DFT results

Within HSE06, a neutral vacancy on the germanium sublattice (VGe) (10-fold site) in Ti5Ge3 in Fmmm, orthorhombic (Ti-rich case, periodic cell with 32 atoms) (remark: doubtful: it includes the strain energy of another functional's geometry) is found to have a defect formation energy of 2.98 eV.
Within vdW-DF-cx, a neutral Ar interstitial in MgMoF6 in R-3 (32-atom cell, from the pure elements) (remark: doubtful: it includes the strain energy of another functional's geometry) is found to have a defect formation energy of 0.82 eV.
A neutral In-on-As antisite (next to 1 Al and 3 In) in InAlAsSb in P3m1 (32-atom cell, from the pure elements) was studied in HSE06 (remark: doubtful: it includes the strain energy of another functional's geometry), where its defect formation energy equals 2.69 eV.
Within HSE06, a neutral copper interstitial (Cu(i)) in Sn2Si5CGe6 in P1, triclinic (vs. pure elements, 28 atoms/cell) (remark: doubtful: it includes the strain energy of another functional's geometry) is found to have a defect formation energy of -0.02 eV.
Within vdW-DF-cx, a neutral Al vacancy (next to 10 Al and 2 Ni) in NiAl8 in I4/mmm (27-atom cell, Ni-rich) (remark: doubtful: it includes the strain energy of another functional's geometry) is found to have a defect formation energy of 0.51 eV.
Within r2SCAN, a neutral zinc-on-cadmium antisite defect (ZnCd) in a sheet of CdZn2Se3 (vs. pure elements, 36 atoms/cell) is found to have a defect formation energy of -0.31 eV.
A neutral vacancy on the indium sublattice (VIn) (site 1 of 4) in In4Ga2P5As in Pm, monoclinic (vs. pure elements, 24 atoms/cell) was studied in LDA (remark: doubtful: it includes the strain energy of another functional's geometry), where its defect formation energy equals 3.92 eV.
Within PBEsol, a neutral vacancy on the magnesium sublattice (VMg) in MgZr3Rh4 in R-3m, rhombohedral (vs. pure elements, 32 atoms/cell) is found to have a defect formation energy of 2.11 eV.
A neutral vacancy on the aluminum sublattice (VAl) (next to 4 As) in Al5As3Se3 in Pm, monoclinic (vs. pure elements, 33 atoms/cell) was studied in rMS-RPBEl (remark: doubtful: it includes the strain energy of another functional's geometry), where its defect formation energy equals 4.28 eV.
Within HSE06, a neutral oxygen interstitial (O(i)) in Cu3ZnTe4 in P-43m, cubic (vs. pure elements, 32 atoms/cell) (remark: doubtful: it includes the strain energy of another functional's geometry) is found to have a defect formation energy of -0.39 eV.
A neutral hydrogen interstitial (H(i)) in W2SeTe3 in P-3m1, trigonal (vs. pure elements, 48 atoms/cell) was studied in PBEsol (remark: doubtful: it includes the strain energy of another functional's geometry), where its defect formation energy equals 0.35 eV.
Within r2SCAN+D3(BJ)-ATM, a neutral vacancy on the arsenic sublattice (VAs) in BaCuAsS4 in I-4, tetragonal (vs. pure elements, 28 atoms/cell) is found to have a defect formation energy of 2.66 eV.
A neutral vacancy on the lanthanum sublattice (VLa) in LaTiGe3 in P63/mmc, hexagonal (vs. pure elements, 30 atoms/cell) was studied in SevenNet-0 (machine-learned potential), where its defect formation energy equals 3.77 eV.
A neutral vacancy on the nitrogen sublattice (VN) (site 4 of 7) in Ga6Al2N7P in P3m1, trigonal (vs. pure elements, 48 atoms/cell) was studied in HSE06 (remark: doubtful: it includes the strain energy of another functional's geometry), where its defect formation energy equals 4.14 eV.
Within r2SCAN, a neutral vacancy on the copper sublattice (VCu) in AgCuNiSn in P21/m, monoclinic (vs. pure elements, 32 atoms/cell) is found to have a defect formation energy of -0.01 eV.
A neutral vacancy on the phosphorus sublattice (VP) (next to 3 Fe and 6 Mn) in hexagonal MnFeP (vs. pure elements, 27 atoms/cell) was studied in HSE06 (remark: doubtful: it includes the strain energy of another functional's geometry), where its defect formation energy equals 1.81 eV.
Within LDA, a neutral O vacancy (site 2 of 2) in NaZnSO4F in C2/c (32-atom cell, from the pure elements) (remark: doubtful: it includes the strain energy of another functional's geometry) is found to have a defect formation energy of 3.11 eV.
A neutral Te vacancy (site 2 of 5) in Sb4SeTe5 in Cm (30-atom cell, from the pure elements) was studied in LDA+SOC (remark: doubtful: it includes the strain energy of another functional's geometry), where its defect formation energy equals 1.62 eV.
Within r2SCAN, a neutral vacancy on the fluorine sublattice (VF) (site 5 of 6) in a sheet of MnAs2F12 (vs. pure elements, 45 atoms/cell) (remark: doubtful: it includes the strain energy of another functional's geometry) is found to have a defect formation energy of 3.63 eV.
Within LDA, a neutral copper interstitial (Cu(i)) in PtAu2Cu4 in I4/mmm, tetragonal (vs. pure elements, 28 atoms/cell) (remark: doubtful: it includes the strain energy of another functional's geometry) is found to have a defect formation energy of -1.01 eV.
Within SCAN, a neutral vacancy on the rubidium sublattice (VRb) in Rb2Se5 in C2/m, monoclinic (Se-rich case, periodic cell with 28 atoms) (remark: doubtful: it includes the strain energy of another functional's geometry) is found to have a defect formation energy of 0.70 eV.
A neutral vacancy on the tin sublattice (VSn) in Ba3Sn2BiO9 in P-3m1, trigonal (vs. pure elements, 30 atoms/cell) was studied in HSE06 (remark: doubtful: it includes the strain energy of another functional's geometry), where its defect formation energy equals 10.06 eV.
A neutral vacancy on the nickel sublattice (VNi) (site 1 of 4) in LaY3Ni8 in Cm, monoclinic (vs. pure elements, 36 atoms/cell) was studied in HSE06 (remark: doubtful: it includes the strain energy of another functional's geometry), where its defect formation energy equals 1.38 eV.
Within PET-OMAD-S (machine-learned potential), a neutral vacancy on the scandium sublattice (VSc) in Y2ScGa2 in P4/mbm, tetragonal (vs. pure elements, 30 atoms/cell) is found to have a defect formation energy of 1.81 eV.
Within r2SCAN, a neutral P vacancy (site 3 of 3) in CuGe2P3 in Cc (36-atom cell, from the pure elements) is found to have a defect formation energy of 2.10 eV.
Within r2SCAN, a neutral vacancy on the gallium sublattice (VGa) in Fe4GaGe3 in R3, rhombohedral (vs. pure elements, 32 atoms/cell) (remark: doubtful) is found to have a defect formation energy of 1.20 eV.
Within MACE-MPA-0 (machine-learned potential), a neutral Ag vacancy (site 1 of 2) in Ag2ZnAsS4 in I-4 (32-atom cell, from the pure elements) is found to have a defect formation energy of 0.27 eV.
Within r2SCAN, a neutral vacancy on the vanadium sublattice (v(V)) (14-fold site) in V6Ge2P in P31m, trigonal (vs. pure elements, 27 atoms/cell) is found to have a defect formation energy of 1.30 eV.
Within AM05, a neutral aluminum interstitial (Al(i)) in La3CdAlS7 in P63, hexagonal (vs. pure elements, 24 atoms/cell) (remark: doubtful: it includes the strain energy of another functional's geometry) is found to have a defect formation energy of 2.28 eV.
Within SevenNet-0 (machine-learned potential), a neutral fluorine interstitial (F(i)) in BaLa2S4 in Cmcm, orthorhombic (vs. pure elements, 28 atoms/cell) is found to have a defect formation energy of -3.26 eV.
A neutral vacancy on the ruthenium sublattice (VRu) (site 2 of 2) in Sr2Ru3O8 in C2/m, monoclinic (vs. pure elements, 26 atoms/cell) was studied in r2SCAN (remark: doubtful), where its defect formation energy equals 1.75 eV.
A neutral Fe-on-Ti antisite in Ti2FeAl3 in P63/mmc (36-atom cell, from the pure elements) was studied in r2SCAN (remark: doubtful), where its defect formation energy equals 1.13 eV.